Calculated properties

[HSE06] Ag2Ga2SSe3 in C2: atomic volume = 24.2 Å³/atom
[PET-OMat-S (machine-learned potential)] TaV2Ni in Ama2: atomic volume = 14.0 Å³/atom
[r2SCAN] In2Ga3PAs4 in Imm2: atomic volume = 24.4 Å³/atom
[vdW-DF2] HfZrSi4 in P-1: atomic volume = 17.8 Å³/atom